{"compound": "orthorhombic FePd2PtNi4", "space_group": "#47", "system": "constrained to the FeCo2PtNi4 lattice", "method": "v2-sregTM", "magnetization M [μB/atom]": 0.81}
{"compound": "MnPtSe3S", "space_group": "Pm", "system": "spins parallel", "method": "hybrid DFT (HSE06)", "magnetization M [μB/atom]": 0.52}
{"compound": "orthorhombic TaWCo3Al3", "space_group": "#25", "method": "hybrid DFT (HSE06)", "magnetization M [μB/atom]": 0.56}
{"compound": "tetragonal Fe4Pd3Ni", "space_group": "#139", "method": "DFT (r2SCAN)", "magnetization M [μB/atom]": 1.72}
{"compound": "cubic HfTiF6", "space_group": "#225", "method": "sX-LDA", "magnetization M [μB/atom]": 0.25}
{"compound": "Pb2CoWO6", "space_group": "C2/m", "method": "PBEsol+SOC", "magnetization M [μB/atom]": 0.30}
{"compound": "cubic Os2CoGe", "space_group": "#216", "method": "DFT (r2SCAN)", "magnetization M [μB/atom]": 0.88}
{"compound": "rhombohedral Nb4Mo2Co7", "space_group": "#160", "system": "(0001) biaxial strain, ε_∥ = +3.6%, ε_⊥ = 0", "method": "DFT-PBEsol", "magnetization M [μB/atom]": 0.16}
{"compound": "cubic CuTi", "space_group": "#221", "system": "constrained to the CuHf lattice", "method": "DFT-PBEsol", "magnetization M [μB/atom]": 0.46}
{"compound": "orthorhombic CrMoPt2Ni12", "space_group": "#65", "system": "[001], [010] shear strain component = +3%", "method": "DFT-PBEsol", "magnetization M [μB/atom]": 0.06}
{"compound": "rhombohedral Ta8NiC4S8", "space_group": "#166", "system": "(0001)-plane biaxial strain: +1%", "method": "DFT (r2SCAN)", "magnetization M [μB/atom]": 0.08}
{"compound": "monoclinic MgV3O8", "space_group": "#12", "method": "DFT (r2SCAN)", "magnetization M [μB/atom]": 0.08}
{"compound": "tetragonal W2MnPtNi2", "space_group": "#99", "system": "(100) biaxial strain, ε_∥ = +1.6%, ε_⊥ = 0", "method": "DFT-PBEsol", "magnetization M [μB/atom]": 0.00}
{"compound": "trigonal FeSb2O6", "space_group": "#162", "system": "ordered P-31m structure with 67% unlike-atom pairs", "method": "DFT-PBEsol", "magnetization M [μB/atom]": 0.45}
{"compound": "tetragonal LaFe4Al8", "space_group": "#139", "system": "FM ordering", "method": "LAK", "magnetization M [μB/atom]": 0.67}
{"compound": "monoclinic VAg5", "space_group": "#10", "method": "DFT (r2SCAN)", "magnetization M [μB/atom]": 0.00}
{"compound": "orthorhombic KMn2H7", "space_group": "#65", "method": "r²SCAN+rVV10", "magnetization M [μB/atom]": 0.74}
{"compound": "orthorhombic TaMnNi5Rh", "space_group": "#47", "system": "uniaxially strained by -1.6% along [010]", "method": "vdW-DF-C09", "magnetization M [μB/atom]": 0.53}
{"compound": "tetragonal LaNi2S4", "space_group": "#88", "system": "spins antiparallel between neighbouring (110) planes", "method": "DFT-PBEsol", "remark": "doubtful", "magnetization M [μB/atom]": 0.09}
{"compound": "monoclinic MnGeBr4", "space_group": "#12", "system": "constrained to the MnGeCl4 lattice", "method": "hybrid DFT (HSE06)", "magnetization M [μB/atom]": 0.83}
{"compound": "CrI3", "space_group": "Pm-3m", "measured": "CrI3 (BiI3 type, R-3): saturation moment per atom 0.775 μB", "method": "LDA+SOC", "magnetization M [μB/atom]": 1.05}
{"compound": "hexagonal MnNi6Mg", "space_group": "#187", "method": "DFT (r2SCAN)", "magnetization M [μB/atom]": 0.89}
{"compound": "cubic WRu", "space_group": "#221", "system": "constrained to the TiRu lattice", "method": "DFT (r2SCAN)", "magnetization M [μB/atom]": 0.53}
{"compound": "cubic CoSn", "space_group": "#221", "system": "constrained to the CoAl lattice", "method": "LDA+SOC", "remark": "doubtful", "magnetization M [μB/atom]": 0.00}